Simulation summary

atomic H adsorbed on Ru(10-15) precovered with 7.4 CH3 per nm², 1.35 nm² cell / rev-vdW-DF2 (remark: this method missed its lab check on clean surfaces) / formation energy (against H2(g)) -0.42 eV / change in adsorption energy from the clean surface (positive if weaker) 0.22 eV
α-cristobalite SiO2(101) with 4.9 single silanols per nm², band of the Si-O stretch of OH bonded to Si (mixed with the bend of OH bonded to Si; motion of the slab's own bonds; 5 modes per cell) at the reacting site before the step Zn-O-H* + HfCl4 → Zn-O-HfCl3* + HCl (earlier: ZnMe2 binds at O-H and loses Me as CH4, then H2O replaces the grafted group's Me with OH, releasing CH4), 1.6 nm² cell / r2SCAN+rVV10 (remark: such values missed their lab check in r2SCAN+rVV10) / harmonic wavenumber of the band's lowest mode 891 cm-1 / harmonic wavenumber of the band's highest mode 983 cm-1 / harmonic wavenumber (as seen by a field normal to the surface) 939 cm-1 / harmonic wavenumber (as seen by a field parallel to the surface) 924 cm-1
(2×1)-reconstructed Si(100) surface with each dimer atom capped by a single H, band of the symmetric C-H stretch of CH2 bonded to C and N (3 modes per cell) at the reacting site after the step Si-H* + Hf(NEt2)4 → Si-Hf(NEt2)3* + HNEt2, 1.2 nm² supercell / GGA-PBEsol (remark: not checked against measurements; the product may have lower forms) / infrared intensity (per cell, field normal to the surface) 17 km/mol
amorphous In-Ga-Zn oxide (In:Ga:Zn = 1:2:1), O atom (neighbours Zn at 1.99 Å (which has 4 O), In at 2.16 Å (6 O), Ga at 2.18 Å (5 O), In at 2.23 Å (6 O)), defect-free, quenched sample 5, 1 eV broadening, energy scale calibrated to ZnO's measured peak / r2SCAN with a full core hole (remark: not checked against measurements; a learned potential made the glass) / peak cross-section of the O K-edge absorption (1st of 2 peaks) 1.01 Mb / peak cross-section of the O K-edge absorption (2nd of 2 peaks) 0.76 Mb
bare Au(111) surface, ordered monolayer of the phosphonic acid C2H7O3P (R-PO(OH)2 → RPO3H* + ½ H2, R = ethyl), Γ = 4.58 molecules nm⁻², 1/cell / rev-vdW-DF2 (remark: not checked against measurements; without the herringbone reconstruction) / reaction energy per molecule (from the uncoated surface and the gas, negative if favourable) -0.53 eV / reaction energy per area (from the uncoated surface and the gas, negative if favourable) -2.4 eV/nm² / work function of the uncoated surface 5.44 eV
SiO₂-on-silicon system with (110) substrate orientation, Si atom (bonded to 3 O at 1.62 to 1.64 Å and 1 Si at 2.43 Å; 1.4 Å from the defect's centre; 3.6 Å into the amorphous SiO2 from the interface) at an O vacancy (charge 0; 3.4 Å into the amorphous SiO2 from the interface) in a stack / r2SCAN ΔSCF on HSE06 geometries (remark: atoms' shifts narrowly missed their lab check; one small model of the interface; the frozen core made Si's shifts 12% too large in test molecules) / core-level Si 2p binding-energy shift (relative to the same atom without the defect) -0.66 eV
a-GeSe, one H2O molecule, lowest-energy site in one cell, centered 2.83 Å from the nearest atom of the pristine glass, shortest contact H–Se 2.36 Å / r2SCAN on r2SCAN+rVV10 geometries (remark: not checked against measurements; a learned potential made the glass) / solution energy (from the free gas, negative if bound) -0.34 eV
parallel bilayer of GaSe-type AlS on HfS2 in AbC CaaC stacking, stacking order: bottom → top, anions: uppercase, in-plane lattices: strained to match / LDA (remark: not checked against measurements) / energy relative to AbC AbbA stacking 59.44 meV per unit cell / interlayer spacing between the facing atomic planes 3.520 Å / electrostatic potential step (vacuum above minus below) 173.7 mV
α-aluminum(III) oxide (R-3c, #167), silicon-germanium pair (Si_Al–Ge_Al), charge +1, spin 1/2, about C1 symmetry, nucleus: O with 3 Al at 1.85 to 1.95 Å and 1 Ge at 2.14 Å, 2.14 Å from the atom with the most spin / HSE (remark: this charge is never the stable one) / net p spin on the atom (in its PAW sphere) 0.054 electrons
a-InGaO (In:Ga = 1:5), O atom (bonded to 2 In and 2 Ga; 2.89 Å from the defect) at an O vacancy holding one H (charge +1; as H on metal; the missing O was bonded to 1 In and 2 Ga; nearest metals Ga at 1.7 Å, In at 2.1 Å, Ga at 2.3 Å, Ga at 3.2 Å and Ga at 3.4 Å) / r²SCAN (remark: not checked against measurements; a learned potential made the glass; without the cell's charged background, about 0.2 eV higher per unit of positive charge; with the core hole its sign may differ) / initial-state O 1s binding-energy shift (relative to its element's mean in the defect-free film) 0.50 eV / initial-state O 1s binding-energy shift (relative to the same atom without the defect) 0.06 eV
a-InGaO (In:Ga = 2:1), In atom (bonded to 5 O at 2.04 to 2.16 Å), quenched sample no. 3, free of defects / r²SCAN (remark: such values missed their lab check, which had only other elements; a learned potential made the glass) / quadrupole coupling C_Q of ¹¹⁵In 346 MHz / field-gradient asymmetry η 0.46
CH₃ adsorbed on the N(CH₃)₂-precovered (4.3 nm⁻²), Al/Sc-terminated Al₃Sc(111) surface, 1.16 nm² surface supercell / r2SCAN+rVV10//rev-vdW-DF2 (remark: the same calculation in rev-vdW-DF2 missed its lab check on clean surfaces) / adsorption energy (negative if bound) -1.62 eV / change in adsorption energy from the clean surface (positive if weaker) 0.45 eV
amorphous 2:1:2 indium-gallium-zinc oxide, Zn atom (bonded to 4 O; 3.35 Å from the defect) at an O vacancy holding two H (charge 0; as two H on metals; the missing O was bonded to 2 In and 1 Zn; nearest metals Zn at 2.0 Å, In at 2.1 Å, Zn at 2.9 Å, In at 3.1 Å and Zn at 3.4 Å) / r²SCAN (remark: not checked against measurements; a learned potential made the glass; includes a lasting rearrangement of the glass; with the core hole its sign may differ) / initial-state Zn 1s binding-energy shift (relative to its element's mean in the defect-free film) 0.13 eV / initial-state Zn 1s binding-energy shift (relative to the same atom without the defect) -0.03 eV
the reaction AlH(CH3)2* → AlH(CH3)* + CH3* on Al/Ir-terminated IrAl(110) precovered with 7.8 Cl per nm², 1.02 nm² cell / optB88-vdW//rev-vdW-DF2 (remark: this method puts whole depositions too far uphill; an adsorbed state may be short-lived; it may split as it lands; the layer rearranges into a higher form than its reference, and a lower one may exist) / reaction energy (each species adsorbed separately) -0.25 eV
beta-trisilicon tetranitride, vacancy-oxygen pair (V_N–O_N), N sites: CN = 3 to Si, d_avg = 1.73 Å, and CN = 3 to Si, d_avg = 1.74 Å, M = 0 μB (q = 0), 1 μB (q = -1), metastable at q = 0 / HISS (remark: such values missed their lab check) / vertical emission energy if radiative (electron capture at charge 0) 1.49 eV / vertical photoionization energy (electron release from charge -1) 3.87 eV / vertical emission energy if radiative (hole capture at charge -1) 2.75 eV / vertical photoionization energy (hole release from charge 0) 5.14 eV
amorphous 1:3:6 indium-gallium-zinc oxide, O atom (bonded to 1 Ga and 3 Zn; 3.33 Å from the defect) at interstitial H (charge -1; as a hydroxyl; nearest metals Ga at 2.5 Å, Zn at 2.7 Å, Ga at 2.8 Å, Zn at 2.9 Å and In at 2.9 Å) / HSE06 on r2SCAN geometries (remark: such values missed their lab check; a learned potential made the glass; metals trap two of the electrons, and in HSE06 such forms are almost never as stable as charge +1; includes a lasting rearrangement of the glass) / quadrupole coupling C_Q of ¹⁷O 2.31 MHz
a-MgAl₂O₄, reaction Mg-O + HF → Mg-F + H-O of one molecule with one Mg-O bond, at one 2.01 Å bond picked for a low transition state, with the attacked Mg bonded to 5 O, and the leaving O to 2 Al and 1 Mg at angles of 98° and 151° to the bond, with the molecule beside it, before it reacts / r2SCAN+rVV10 (remark: a learned potential made the glass; other bonds change too) / Bader charge of the attacked Mg 1.69 e / Bader charge of the leaving O -1.62 e / Bader charge of the molecule's F -0.82 e / Bader charge of the transferred H 0.72 e
hydroxylated (0001) face of La₂O₃ in the hexagonal phase with an areal density of 10.0 OH per nm², those unreacted O-H bonds that were held in place (5 per cell) around the step O-H* + O-HfCl3* → (O)2HfCl2* + HCl (earlier: HfCl4 binds at O-H and loses Cl as HCl), 1.2 nm² supercell / finite-field PBEsol (remark: not checked against measurements; one of several forms of this termination; each bond is taken as a local mode) / summed infrared intensity of their stretches (before the step, field normal to the surface) 71 km/mol
O(2×1)/W(110) with threefold-hollow adsorption at θ_O = 0.5, O atom (bonded to 3 W of the surface) of reacted HCOOH (split into CH2O (on W) and O (on W)), coverage = 0.88/nm2 / RPBE ΔSCF on r2SCAN+rVV10 geometries (remark: not checked against measurements; other products may be lower) / core-level O 1s binding-energy shift (relative to O bonded to C in gaseous HCOOH, after adding the adsorbate-free surface's work function) -3.53 eV
amorphous 3:1:1 indium-gallium-zinc oxide, O atom (neighbours Zn at 1.84 Å (which has 3 O), Zn at 1.89 Å (4 O), In at 2.07 Å (5 O); 2.65 Å from the defect) at an O vacancy (charge 0; the missing O was bonded to 3 In and 1 Zn; nearest metals In at 1.8 Å, In at 2.1 Å, Zn at 2.4 Å, In at 2.4 Å and Ga at 2.9 Å), spectrum broadened by 1 eV, photon energies calibrated using the experimental ZnO peak / r2SCAN with half a core hole (remark: not checked against measurements; a learned potential made the glass) / peak cross-section of the O K-edge absorption (1st of 4 peaks) 1.13 Mb / peak cross-section of the O K-edge absorption (2nd of 4 peaks) 0.57 Mb / peak cross-section of the O K-edge absorption (3rd of 4 peaks) 0.38 Mb / peak cross-section of the O K-edge absorption (4th of 4 peaks) 0.62 Mb
the reaction AlH2(iPr-amd)* → AlH(iPr-amd)* + H* on Al/Cu-terminated θ-CuAl2(101), iPr-amd: N,N'-diisopropylacetamidinate / harmonic transition-state theory on RPBE//rev-vdW-DF2 (remark: the reactant is unbound in this method, so this means little) / log10 of the forward rate constant in s⁻¹ (200 °C) 11.0 / log10 of the forward rate constant in s⁻¹ (300 °C) 11.4 / log10 of the forward rate constant in s⁻¹ (400 °C) 11.8
second transition state in the aqueous cleavage of the Sn-O bond of Sn(CH3)(OH)2-OSn(OH)2CH3 (a cluster model of a tin-oxo resist) by HF with H3O⁺, 3 further explicit waters, etchant at 1 mol/L, its parts already together, a path on which the metal first binds the new group; at this point: Sn-O breaks and H transfer / B3LYP-D4/C-PCM / Sn-O distance (bond to the leaving group) 2.886 Å / magnitude of the imaginary frequency 105 cm-1
aqueous-phase scission of the silicon–germanium bond in SiH(GeH₃)₂-GeH₃ (a molecular model for SiGe) by the NH₂O⁻ ion, 3 additional explicit H₂O, etchant at 1 mol L⁻¹, associative reaction path / ωB97M-V/C-PCM//B3LYP-D4 (remark: this method missed its lab check; ωB97M-V's barriers for Ge and SiGe are far above those from measured etch rates) / Gibbs energy barrier at 25 °C (largest rise from the reactants or any minimum reached first) 56.4 kJ/mol / log10 of the Eyring rate per bond in s⁻¹ (25 °C, 1 mol/L of etchant) 2.9
ditantalum carbide (Ta₂C) (P-3m1, #164), indium diffusing by the vacancy mechanism, substitutional on the Ta site, paired with a Ta vacancy, chemical potentials limited by the elemental phases or spontaneous vacancy formation, competing compounds neglected / r²SCAN (remark: this method missed its lab check; diffusion in real samples may be far faster) / activation energy of diffusion with equilibrium vacancies (Ta-rich) 8.51 eV / activation energy of diffusion with equilibrium vacancies (C-rich) 7.41 eV
reaction Rh(MeCp)(chd)* → Rh(chd)* + (MeCp)* on Rh(111) precovered with 7.6 CO per nm², 1.57 nm² cell, chd: 1,3-cyclohexadiene / optB88-vdW//rev-vdW-DF2 (remark: the same calculation in rev-vdW-DF2 missed its lab check on clean surfaces' barriers; any barrier to entering the layer is left out; the saddle is mainly another motion than the bond's breaking) / energy of the transition state relative to the gas-phase reactant -1.77 eV
Ta(CH₃O)₅(NH₃)* → Ta(CH₃O)₅* + NH₃* on TaN(10-11) (ε phase, N-term.) / rev-vdW-DF2 (remark: this method missed its lab check) / activation barrier from the adsorbed reactant 0.20 eV
V_O+NH defect near the interface of monoclinic-phase HfO₂(001) on amorphous SiO₂, depth in a-SiO₂ = 2.0 Å, relative to interface 1 / HISS (remark: one site in one model; the same calculation in HSE06 missed its lab check) / transition level above valence band of monoclinic HfO2 (+3/+1) 2.30 eV / transition level above valence band of monoclinic HfO2 (+1/0) 2.65 eV
wurtzite gallium mononitride (P6₃mc, #186), indium-calcium pair (In_Ga–Ca_Ga), charge 0, spin 1/2, about C1 symmetry, nucleus: Ga with 4 N at 1.92 to 1.98 Å, 1.98 Å from the atom with the most spin / r2SCAN on HSE06 geometries / quadrupole coupling eQVzz/h of ⁶⁹Ga 22.0 MHz / net spin on the atom (in its Voronoi cell) -0.006 electrons
titanium(III) nitride (TiN) (Fm-3m, #225), open ledge along [11-2] on the (111) surface terminated by the N layer, most stable PBEsol step-edge termination at mid-range chemical potentials (least coordinated atom: N, CN 3), N-deficient by 1 per step repeat unit referenced to crystal plus terraces, without reconstruction, 1 layer high, derived from the (243) vicinal face with 8.9 Å terraces / r2SCAN+rVV10 on rescaled PBEsol geometries (remark: such dipoles came out smaller than the few measured ones) / step dipole moment per period (positive if it lowers the work function) 2.670 D
Mo(110) with 8.0 F per nm² on its terrace, etch step *MoF5 + *F → MoF6(g) (the Mo is an adatom, and takes F from the terrace), 1.12 nm² cell / transition-state theory on r2SCAN+rVV10 (remark: not checked against measurements; a higher saddle may lie on the way; a lower path may exist; the products lie above the transition state; the saddle may be that of another motion) / log10 of the rate constant of crossing the barrier in s⁻¹ (25 °C) -8.6 / log10 of the rate constant of crossing the barrier in s⁻¹ (250 °C) 0.2 / log10 of the rate constant of crossing the barrier in s⁻¹ (600 °C) 4.9
formation of SiI₃* and iPr-amd* from SiI₃N(C(CH₃)(NCH(CH₃)₂))(CH(CH₃)₂)* on the CoSi₂(110) surface terminated by Co and Si atoms, iPr-amd: N,N'-diisopropylacetamidinate / optB88-vdW//rev-vdW-DF2 (remark: the same calculation in rev-vdW-DF2 missed its lab check) / energy of the transition state relative to the gas-phase reactant 0.20 eV
the reaction Ni(iPr-amd)2* → Ni(iPr-amd)* + iPr-amd* on Ni/Si-terminated NiSi(111), iPr-amd: N,N'-diisopropylacetamidinate / harmonic transition-state theory on r2SCAN+rVV10//rev-vdW-DF2 (remark: the same calculation in rev-vdW-DF2 missed its lab check on barriers; the surface itself rearranges; no saddle was found on the path) / log10 of the forward rate constant in s⁻¹ (200 °C) 3.5 / log10 of the forward rate constant in s⁻¹ (300 °C) 5.3 / log10 of the forward rate constant in s⁻¹ (400 °C) 6.5 / log10 of the backward rate constant in s⁻¹ (300 °C, per site at unit coverages) -19.8